According to r2SCAN, RhSi3P3 (P1) has an electron mass (at 25° from [011]) of 0.23 m_e, an electron mass (at 22° from [110]) of 0.51 m_e and an electron mass (at 11° from [1−11]) of 0.89 m_e.
According to r2SCAN, the Eu-Cu-Sn compound EuCuSn2 (#63) has an elastic constant (C11) of 79.9 GPa, an elastic constant (C12) of 33.5 GPa, an elastic constant (C13) of 41.2 GPa, an elastic constant (C22) of 111 GPa, an elastic constant (C23) of 53.2 GPa and an elastic constant (C33) of 104 GPa.
According to r2SCAN, BMo4Si (#124) has a field gradient Vzz (B) of 1.15 ×10²¹ V/m², a field gradient's asymmetry (B) of 0.00, a quadrupole coupling size (B) of 1.13 MHz and a highest NQR line (B) of 0.565 MHz.
According to HSE06, C4H8BF4N5 (#2) has a theoretical least direct gap of 5.24 eV and a theoretical band gap with spin-orbit coupling of 5.18 eV.
According to r2SCAN, SrTcO3 (Pm-3m) has an electron density of states mass of 4.7 m_e, an effective density of conduction states at 300 K of 2.6e+20 per cm³, a distance to the next conduction band of its spin of 0.00 eV, a hole mass of 1.7 m_e, a hole density of states mass of 10 m_e and an effective density of valence states at 300 K of 8.4e+20 per cm³.
At the r2SCAN+rVV10 level, In2Se2Te2Zn (#5) shows a nearest neighbours (Zn–Se) of 2.48 Å, a nearest neighbours (In–Se) of 2.62 Å and a nearest neighbours (Zn–Te) of 2.65 Å.
According to r2SCAN+rVV10, ClO4ReSn (#31) has a field gradient Vzz (Sn) of -14.3 ×10²¹ V/m², a field gradient's asymmetry (Sn) of 0.39, a field gradient Vzz (Re) of 12.3 ×10²¹ V/m², a field gradient's asymmetry (Re) of 0.10, a quadrupole coupling size (Re) of 579 MHz and a highest NQR line (Re) of 173 MHz.
According to r2SCAN+U, BiNiO3 (R3) has a hole mass (in the ab plane) of 3.7 m_e and a hole mass (along c) of 1.9 m_e.
At the r2SCAN level, the Cr-Fe-Ni compound Cr2FeNi (#47) shows a unscreened plasma energy of free electrons of 3.85 eV, a least unscreened plasma energy over polarisations of 3.45 eV, a lowest plasmon of 13.49 eV, a sunlight absorbed by an opaque piece of 41 %, a daylight through a 10 nm film of 12 % and a width of hyperbolic range of 0.00 eV.
According to r2SCAN + spin-orbit coupling, copper tantalum fluoride (CuTaF6) (#12) has a valence spin splitting of 0.00 meV, a valence spin splitting coefficient α of 0.00 eV Å, a conduction spin splitting of 0.00 meV and a conduction spin splitting coefficient α of 0.00 eV Å.
According to r2SCAN+U, Fe2V4O13 (P21/c) has a bulk modulus of 43 GPa.
According to r2SCAN, the Ag-Au-In compound Ag4Au3In2 (#2) has a states at the Fermi level of 0.27 per eV per atom.